Q: What does SCAN+rVV10 give for Pb2GeTe2F2 in P-4m2, tetragonal?
A: The formation energy is -1.1 eV atom⁻¹.

Q: What does DFT-LDA give for wurtzite-derived Mg2SbN3 in Cmc21, orthorhombic (remark: doubtful: it includes the strain energy of another functional's geometry)?
A: The formation energy is -0.7 eV atom⁻¹.

Q: What does HSE06 hybrid DFT give for ScPOTeSe2 in P1?
A: The formation energy is -1.1 eV atom⁻¹.

Task: estimate the rVV10 result for SnSiTe3 in P-31m.
Answer: formation energy -0.1 eV atom⁻¹

Task: estimate the r2SCAN meta-GGA result for Be3CdSe3Te in R3m, rhombohedral.
Answer: formation energy -0.7 eV atom⁻¹

Task: estimate the PET-OMat-S (machine-learned potential) result for ordered Sc0.5In0.25Al0.25N in C2/m, monoclinic.
Answer: formation energy -1.1 eV atom⁻¹

Q: What does DFT (PBEsol) give for SnGe2C in R3m?
A: The formation energy is 0.5 eV atom⁻¹.

Task: estimate the r²SCAN+SOC result for CaSr2 in R-3m, rhombohedral.
Answer: formation energy 0.0 eV atom⁻¹

Q: What does DFT-LDA give for CuNiIn2 in P4/mmm, tetragonal?
A: The formation energy is 0.0 eV atom⁻¹.

Task: estimate the HSE06 hybrid DFT result for GePtO4 in P2/m, monoclinic (remark: doubtful: it includes the strain energy of another functional's geometry).
Answer: formation energy -1.1 eV atom⁻¹

Q: What does DFT-LDA give for InSc2N in P63/mmc, hexagonal (remark: doubtful: it includes the strain energy of another functional's geometry)?
A: The formation energy is -1.5 eV atom⁻¹.

Task: estimate the rev-vdW-DF2 result for Sn3PtS4Se2Te2 in P1.
Answer: formation energy -0.3 eV atom⁻¹